Simulation summary

When the point defect V_Ge⁰ (8-fold site) in BaMg₄Ge₃ in P4/mmm (32-atom cell) is calculated with DFT (PBEsol), the N(E) within ~0.4 eV of E_F is 0.269 states/eV per atom.

When the point defect Pd_Ge in A15 Mo₃Ge (1 in 8) is calculated with HISS, the N(E) within ~0.4 eV of E_F is 0.378 states/eV per atom.

We ran r2SCAN meta-GGA on the point defect Bᵢ⁰ in La₂RuSi in R3m (28-atom cell) (remark: doubtful: the average over energy may be far from the value at the Fermi level itself, and can even change the other way) and found that its N(E) within ~0.4 eV of E_F is 0.903 states/eV per atom.

When the point defect V_Al⁰ in Ti₂Al in P6̄2m (36-atom cell) is calculated with DFT (PBEsol), the N(E) within ~0.4 eV of E_F is 0.989 states/eV per atom.

When the point defect Cᵢ⁰ in Ta₂Nb₄C₃N₃ in P3̄m1 (48-atom cell) is calculated with optB88-vdW, the N(E) within ~0.4 eV of E_F is 0.317 states/eV per atom.

When Mn substituting for Cu (site 1 of 4) in Mg3Cu8In in Cm (1 in 24) is calculated with HSE06 hybrid DFT, the N(E) within ~0.4 eV of E_F is 0.327 states/eV per atom, the spin polarisation of the electronic states near the Fermi level is -0.89 % and the largest local magnetic moment (spin contribution) is 4.161 μB.

When the point defect Sb_Ni (site 1 of 2) in Ni₃GeS₄ in I4̄2m (1 in 12) is calculated with DFT (PBEsol), the N(E) within ~0.4 eV of E_F is 0.698 states/eV per atom.

When the point defect Seᵢ⁰ in Y₈As₃Te₄Se in R3̄m (32-atom cell) is calculated with HSE06 hybrid DFT, the N(E) within ~0.4 eV of E_F is 0.304 states/eV per atom.